First-principles data

At the PBEsol ΔSCF on r2SCAN+rVV10 geometries level, a surface Zn atom (bonded to 3 O, and to N of the adsorbate; 0.1 Å above the adsorbate-free surface's top heavy atom; one of 2 alike) beside the adsorbed product of the step SiH(NMe2)3 → SiH(NMe2)2* + NMe2* on bare wurtzite ZnO(10-10) (coverage 0.75 per nm²) (remark: its lab check passed, but had no case like this; the product may have lower forms) shows a core-level Zn 2p3/2 binding-energy shift (relative to the substrate's own line) of -0.14 eV.

At the HSE06 on r2SCAN geometries level, a Zn atom (bonded to 4 O; to 5 O without the defect; 3.28 Å from the defect) at interstitial H (charge -1; as H on metal; nearest metals Zn at 1.6 Å, Zn at 1.7 Å, Zn at 2.8 Å, Zn at 2.8 Å and Ga at 2.9 Å) in amorphous multicomponent oxide with In, Ga and Zn cations in a mole ratio of 1:3:6 (remark: such values missed their lab check; a learned potential made the glass; usually not the lowest form at this charge; includes a lasting rearrangement of the glass) shows a quadrupole coupling C_Q of ⁶⁷Zn of -21.0 MHz.